Relaxed structures from a DFT study of the reaction SiH3N(CH3)2* → SiH2N(CH3)2* + H* on Ni-terminated δ-Ni2Si(100) (axes b < a < c) precovered with 2.9 PF3 per nm²

They can include metastable forms and reference structures, such as a clean host or a free molecule. Learned potentials proposed many of the starting structures, and made any amorphous part.

A slab (F9Ni48P3Si24), relaxed in rev-vdW-DF2 with the first 32 atoms held:
84
Lattice="10.2355 0 0 -0.551 10.2207 0 0 0 25" pbc="T T F"
Ni 0.311 1.679 6
Ni 7.85 4.234 6
Ni 5.154 6.789 6
Ni 2.457 9.344 6
Ni 4.737 0.949 6.646
Ni 2.041 3.504 6.646
Ni 9.58 6.059 6.646
Ni 6.883 8.614 6.646
Si 9.008 0.055 6.872
Si 6.311 2.61 6.872
Si 3.615 5.165 6.872
Si 0.918 7.72 6.872
Si 2.542 1.332 7.232
Si -0.155 3.887 7.232
Si 7.384 6.443 7.232
Si 4.687 8.998 7.232
Ni 8.507 2.226 7.459
Ni 5.81 4.782 7.459
Ni 3.114 7.337 7.459
Ni 0.417 9.892 7.459
Ni 6.777 0.401 8.104
Ni 4.081 2.956 8.104
Ni 1.384 5.511 8.104
Ni 8.923 8.067 8.104
Ni 0.762 2.154 8.508
Ni 8.3 4.709 8.508
Ni 5.604 7.264 8.508
Ni 2.907 9.819 8.508
Ni 9.268 0.329 9.154
Ni 6.571 2.884 9.154
Ni 3.874 5.439 9.154
Ni 1.178 7.994 9.154
Si 4.997 1.224 9.341
Si 2.313 3.776 9.309
Si 9.844 6.343 9.321
Si 7.141 8.892 9.321
Si 3.35 7.589 9.719
Si 8.742 2.477 9.786
Si 6.025 5.023 9.799
Si 0.639 10.115 9.806
Ni 2.77 1.564 9.913
Ni 0.111 4.165 9.893
Ni 7.61 6.681 9.908
Ni 4.92 9.246 9.909
Ni 7.184 0.853 10.528
Ni 4.514 3.37 10.536
Ni 9.306 8.495 10.574
Ni 1.895 6.047 10.713
Ni 7.886 4.275 11.049
Ni 0.347 1.715 11.056
Ni 5.053 6.81 11.089
Ni 2.482 9.265 11.064
Ni 2.031 3.483 11.514
Ni 9.575 6.045 11.539
Ni 6.839 8.552 11.532
Ni 4.679 0.902 11.566
Si 2.508 1.301 12.242
Ni 8.462 2.185 12.226
Si -0.196 3.853 12.165
Ni 5.78 4.739 12.226
Si 3.542 5.114 12.239
Si 7.361 6.411 12.223
Si 4.657 8.96 12.204
Ni 0.384 9.853 12.227
Si 8.375 10.189 12.19
Si 6.219 2.516 12.278
Si 0.849 7.631 12.268
Ni 3.082 7.347 12.714
Ni 6.729 0.337 12.861
Ni 4.019 2.918 12.881
Ni 1.303 5.371 13.033
Ni 8.872 8.024 12.966
P 3.406 7.855 14.713
P 1.256 4.627 14.985
P 8.643 8.112 15.029
F 3.319 9.372 15.148
F 0.714 3.155 15.198
F 4.8 7.499 15.366
F 7.62 9.17 15.61
F 2.613 4.446 15.779
F 8.122 6.854 15.823
F 2.484 7.289 15.865
F -0.362 8.47 15.949
F 0.409 5.32 16.12
